Compound  Symmetry  Method  Enthalpy of formation [eV per atom]
Ga4AlN4As  R3m  DFT-PBEsol  -0.44
Ca2PtSe  P4/mmm  PET-MAD-S 1.6+D3(BJ) (machine-learned potential)  -1.45
ZrNbCGa  P-3m1  DFT-PBEsol  -0.70
Ba2CaPb3S6  C2/m  DFT (r2SCAN)  -1.54